DFT results

gaseous WS2, name: tungsten disulfide by CCSD(T)//ωB97X-D3(BJ) (remark: not checked against measurements; a ground state's spin is unsure; spin-contaminated) → vertical ionization energy 8.04 eV
gaseous Ge(OH)2, name: dihydroxogermanium by CCSD(T)//ωB97X-D3(BJ) (remark: not checked against measurements) → vertical ionization energy 10.36 eV, adiabatic ionization energy 9.78 eV, adiabatic electron affinity 0.05 eV, anion vertical detachment energy 0.54 eV
gaseous InClBr, name: bromochloroindium by r2SCAN-D4//ωB97X-D3(BJ) (remark: not checked against measurements) → vertical ionization energy 8.96 eV, adiabatic ionization energy 8.08 eV, vertical electron affinity 2.59 eV, adiabatic electron affinity 3.20 eV, anion vertical detachment energy 3.53 eV
gaseous SbEt3, name: triethylantimony by ωB97M-V//ωB97X-D3(BJ) (remark: not checked against measurements) → vertical ionization energy 8.02 eV, adiabatic ionization energy 7.55 eV
gaseous Sn(O)Me, name: methyloxotin by B2GP-PLYP-D3(BJ)//ωB97X-D3(BJ) (remark: not checked against measurements) → vertical ionization energy 8.85 eV, adiabatic ionization energy (the cation is rearranged) 5.11 eV, vertical electron affinity 2.42 eV, adiabatic electron affinity 2.49 eV, anion vertical detachment energy 2.57 eV
gaseous CH2FCF2, name: 1,1,2-trifluoroethyl radical by r2SCAN-D4//ωB97X-D3(BJ) (remark: not checked against measurements) → vertical ionization energy 9.77 eV, vertical electron affinity 0.08 eV, adiabatic electron affinity (the anion is in loosely held pieces) 2.01 eV, anion vertical detachment energy (the anion is in loosely held pieces) 4.06 eV
gaseous SiHBr, name: bromosilylene by ωB97M-V//ωB97X-D3(BJ) → vertical ionization energy 9.32 eV, adiabatic ionization energy 9.01 eV
gaseous InMeBr2, name: dibromo(methyl)indium by CCSD(T)//ωB97X-D3(BJ) (remark: not checked against measurements) → vertical ionization energy 10.22 eV, adiabatic ionization energy 9.64 eV, vertical electron affinity 0.38 eV, adiabatic electron affinity 1.68 eV, anion vertical detachment energy 2.63 eV
gaseous IrH(chd), name: (1,3-cyclohexadiene)hydridoiridium by ωB97M-V//ωB97X-D3(BJ) (remark: not checked against measurements) → vertical ionization energy 7.64 eV, adiabatic ionization energy 7.55 eV, vertical electron affinity 0.34 eV, adiabatic electron affinity 0.61 eV, anion vertical detachment energy 0.68 eV
gaseous TiCpH, name: (cyclopentadienyl)hydridotitanium by B2GP-PLYP-D3(BJ)//ωB97X-D3(BJ) (remark: not checked against measurements) → vertical ionization energy 6.63 eV, adiabatic ionization energy 6.59 eV, vertical electron affinity 0.15 eV
gaseous Mo(C6H6)(CO), name: (benzene)(carbonyl)molybdenum by B2GP-PLYP-D3(BJ)//ωB97X-D3(BJ) (remark: not checked against measurements) → vertical ionization energy 6.71 eV, adiabatic ionization energy 6.62 eV, adiabatic electron affinity 0.82 eV, anion vertical detachment energy 1.00 eV
gaseous SiEtF2, name: ethyldifluorosilicon by B2GP-PLYP-D3(BJ)//ωB97X-D3(BJ) (remark: not checked against measurements) → vertical ionization energy 8.69 eV, adiabatic ionization energy 7.48 eV, vertical electron affinity 0.85 eV, anion vertical detachment energy 2.10 eV
gaseous i-C3F7, name: heptafluoroisopropyl radical by PBE0-D3(BJ)//ωB97X-D3(BJ) (remark: not checked against measurements) → vertical ionization energy 10.92 eV, vertical electron affinity 1.45 eV, anion vertical detachment energy 3.21 eV
gaseous Rh(C2H4)(CO), name: carbonyl(ethylene)rhodium by B2GP-PLYP-D3(BJ)//ωB97X-D3(BJ) (remark: not checked against measurements) → vertical ionization energy 8.31 eV, vertical electron affinity 1.82 eV, adiabatic electron affinity 2.00 eV, anion vertical detachment energy 2.19 eV
gaseous Co(CO), name: carbonylcobalt by CCSD(T)//ωB97X-D3(BJ) → vertical ionization energy 7.10 eV, adiabatic ionization energy 6.94 eV
gaseous HCOOMe, name: methyl formate by PBE0-D3(BJ)//ωB97X-D3(BJ) → vertical ionization energy 10.92 eV, adiabatic ionization energy 10.56 eV